DFT results

Cu in Fm-3m, #225, interstitial N-N pair, 108-site supercell
functional: PBEsol on rescaled r²SCAN geometries
remark: not checked against measurements; only an order of magnitude, with no vibrational entropy
log10 of the equilibrium association constant K = [XY]/([X][Y]) in dilute solution at 100 °C (pair and free-solute concentrations per host atom): 2.2
log10 of the equilibrium association constant K = [XY]/([X][Y]) in dilute solution at 400 °C (pair and free-solute concentrations per host atom): 1.6